Computed values

| crystal | space group | system | theory | remark | result |
|---|---|---|---|---|---|
| Fe_3/CH₃–Si(111) (one CH₃ on each top-layer Si atom) | - | minimum-energy surface-parallel geometry | r2SCAN+rVV10 | an atom lies within the surface; the lowest form lies wholly beneath the top layer; the flat form isn't level | minimum Fe–Fe distance within the cluster 2.58 angstrom; shortest distance to a surface Si atom 2.31 angstrom; cluster net spin magnetic moment from Hirshfeld analysis 1.9 μ_B; E_adh (vs. isolated cluster at its as-adsorbed geometry, positive if bound) 7.15 eV |
| unsupported 6-cation-layer HfO₂ (101) slab cleaved from the tetragonal P42/nmc phase | - | top and bottom surfaces each with 2 H₂O added per 45 Å², Miller indices of the 3.6 × 3.6 × 5.2 Å cell | one-shot HSE06 on r2SCAN+rVV10 orbitals and geometries | not checked against measurements; it may have no barrier to the lower form; only metastable | total energy referenced to the bulk monoclinic (P21/c) crystal and isolated H₂O molecules at T = 0 K 206.6 meV per cation |
| molybdenum (Mo) | Im3̄m, cubic | (100) cleavage with Cu replacing Mo atoms at the fracture plane, Cu coverage 2.52 atoms nm⁻² or 1 per 4 primitive 1×1 cells, no net cell charge, cleavage through a 1.58 Å interlayer gap | r²SCAN | not checked against measurements; r2SCAN probably overstates the clean faces' magnetism | relaxed W_sep (total for the two surfaces) 6.02 J m⁻² |
| the reaction SiHOC(CH3)(CHC(CH3)(O))* → acac* + SiH* on Co/Si-terminated CoSi2(110) | - | acac: acetylacetonate | RPBE//rev-vdW-DF2 | the surface itself rearranges; only an estimate, as no saddle converged | activation energy (Ea) relative to the adsorbed reactant state 0.33 eV |
| pristine Rh(111) | - | band of the Rh-Si stretch of Si bonded to three C and Rh (mixed with the skeletal bend at Si bonded to three C and Rh; one mode per cell) at the reacting site after the step SiMe3(NMe2) → SiMe3* + NMe2*, slab model with a cell area of 1.0 nm² | rev-vdW-DF2 | such values missed their lab check in r2SCAN+rVV10; the product may have lower forms | vibrational frequency in the harmonic approximation 299 cm^-1 |
| splitting of adsorbed Al(C2H5)2Cp into adsorbed Al(C₂H₅)₂ and adsorbed cyclopentadienyl on Al/Ni-terminated NiAl(110) | - | - | optB88-vdW//rev-vdW-DF2 | the same calculation in rev-vdW-DF2 missed its lab check; an adsorbate's ring lies on the surface, and has nearly left its metal; no saddle was found on the path | barrier along the proposed path, relative to the adsorbed reactant 0.07 eV |
| aqueous cleavage of the Ge-Ge bond of GeH(GeH₃)₂-GeH₃ (a cluster model of germanium) by acid hydrolysis with H₃O⁺ | - | 3 additional explicit water molecules, 1 M etchant, dissociative pathway | ωB97M-V/SMD//B3LYP-D4 | this method missed its lab check; no saddle was found, so a constrained structure stands in for it | Gibbs free energy of TS2 (Ge–O bond formation) relative to the separated reactants at 25 °C 138.7 kJ/mol |
| a-In–Ga–Zn–O with cation ratio In:Ga:Zn = 4:2:3 | - | Zn atom (bonded to 3 O and 1 H; to 4 O without the defect; 1.84 Å from the defect) at an O vacancy holding two H (charge 0; as two H on metals; the missing O was bonded to 1 In, 1 Ga and 2 Zn; nearest metals Ga at 1.6 Å, Zn at 1.9 Å, In at 2.5 Å, Zn at 2.7 Å and Zn at 3.4 Å) | HSE06 on r2SCAN geometries | such values missed their lab check; a learned potential made the glass | ⁶⁷Zn quadrupolar coupling constant C_Q -24.5 MHz |
| α-cristobalite SiO₂(101) with a single-silanol surface concentration of 4.9 × 10¹⁴ cm⁻² | - | reaction O-W(NtBu)2(NMe2)* + H → O-W(NtBu)2* + HNMe2 (ligand's removal by a hydrogen atom; following O-H* + W(NtBu)2(NMe2)2 → O-W(NtBu)2(NMe2)* + HNMe2; the grafted W is bonded to one O of the surface), computational cell spanning 1.63 nm^2 | rev-vdW-DF2//r2SCAN+rVV10 | not checked against measurements; the surface has already gained unpaired spins | activation energy from the adsorbed state 0.44 eV |
| activated complex for oxygen diffusion into the (110) face of RuAl terminated by aluminum and ruthenium | - | most weakly bound O adatom at a coverage of 10.5 atoms/nm² (8 per cell), the rest remaining adsorbed, between its most stable surface site and its most stable subsurface site within 2.15 Å of the surface | rev-vdW-DF2 | the saddle leads to a state with another adatom moved | largest O-induced displacement of a host atom (all O atoms in the cell combined) 1.40 angstrom; substrate deformation energy per supercell caused by all its O atoms 2.87 eV |
| solid Zn2(C6H12NS2)4 (C6H12NS2 has SMILES CCN(C(=S)[S-])C(C)C) | - | molecular crystal, space group P21/c, 2 formula units per primitive cell | PBE0-D4//rev-vdW-DF2 | the same calculation in rev-vdW-DF2 missed its lab check on differences between like compounds; melting and decomposition are ignored; this method overstates metal-organics' vapor pressures, on average over tenfold | log10 of the 200 °C saturation vapor pressure in Pa 2.3; log10 of the 250 °C saturation vapor pressure in Pa 3.9; log10 of the 300 °C saturation vapor pressure in Pa 5.1 |
| amorphous gallium zinc oxide with an atomic Ga:Zn ratio of 5:1 | - | O atom (bonded to 3 Ga at 1.87 to 1.98 Å), defect-free, melt-quenched sample 7 | LAK on r2SCAN geometries | such values missed their lab check; a learned potential made the glass | electric quadrupole coupling constant C_Q of the O-17 nucleus 4.19 MHz |
| hexafluoroacetylacetone (enol) adsorbed on bare wurtzite ZnO(10-10) | - | coverage 0.75 per nm², reacted: split into C5HO2F6 (on Zn) and H (on O), 1 O-H bond opened | r2SCAN+rVV10 | not checked against measurements; other products may be lower | reactive adsorption energy from the gas (negative if exothermic) -2.64 eV |
| orthorhombic antipolar HfO₂ (space group No. 61, Pbca) containing yttrium on 6.25% and niobium on 6.25% of its cation sites | - | εxx = εyy = -2% referred to the polar phase's (001) plane, this phase's own lowest-energy orientation, one SQS realization, Hf₂₈Y₂Nb₂O₆₄ | r²SCAN | not checked against measurements | short lattice constant of the pseudocubic cell 4.942 angstrom; intermediate pseudocubic lattice constant 5.152 angstrom; length of the longest pseudocubic cell edge 5.242 angstrom |
| zero-bias junction of FE Hf₀.₅Zr₀.₅O₂(001) (Pca2_1) with Ta-terminated TaN(111) on both sides | - | ordered alloy slab spanning 8 cation planes, NaCl-structure TaN constrained to the film's in-plane lattice, one domain, abrupt interfaces, 1/2 extra fluorine per outermost cation at the top interface, P referenced to cubic fluorite and pointing away from that interface | PBEsol on r2SCAN+rVV10 geometries | not checked against measurements; an electrode reconstructed; an electrode reconstructed in the reference capacitor | change in the top electron barrier on going from the stoichiometric to the off-stoichiometric interface 0.29 eV |
| Cu on the Al site at the (112)[11̄0] symmetric tilt grain boundary of θ-CuAl₂ | - | solute coverage 1.21 atoms/nm² | GGA-PBEsol | not checked against measurements; may include another fault beside the boundary; a lower structure may exist | energy of segregation from the same kind of site in bulk CuAl₂ to the most stable site (negative if bound) -0.75 eV |